Simulation summary

gaseous PFCl2⁻ (doublet, anion of: dichlorofluorophosphine) was studied in ωB97X-D3(BJ), where its zero-point energy equals 0.111 eV. gaseous Ti(MeCp)Br3⁻ (doublet, anion of: tribromo(methylcyclopentadienyl)titanium) was studied in ωB97X-D3(BJ), where its zero-point energy equals 3.141 eV. Within ωB97X-D3(BJ), gaseous In(CF3)2⁺ (singlet, cation of: bis(trifluoromethyl)indium) is found to have a zero-point energy of 0.744 eV. Within ωB97X-D3(BJ), gaseous TaCl2Br2 (name: dibromodichlorotantalum) is found to have a zero-point energy of 0.112 eV, a lowest harmonic wavenumber of 58 cm-1 and a highest harmonic wavenumber of 413 cm-1. gaseous CF3CH2CH3⁺ (doublet, cation of: 1,1,1-trifluoropropane) was studied in ωB97X-D3(BJ), where its zero-point energy equals 2.114 eV. Within ωB97X-D3(BJ), gaseous WF4Cl2 (name: dichlorotetrafluorotungsten) is found to have a zero-point energy of 0.341 eV, a lowest harmonic wavenumber of 99 cm-1 and a highest harmonic wavenumber of 739 cm-1. Within ωB97X-D3(BJ), gaseous SiF3(SH) (name: trifluoro(sulfanyl)silane) is found to have a zero-point energy of 0.528 eV, a lowest harmonic wavenumber of 138 cm-1 and a highest harmonic wavenumber of 2745 cm-1. gaseous H2Se (name: hydrogen selenide) was studied in ωB97X-D3(BJ), where its zero-point energy equals 0.377 eV.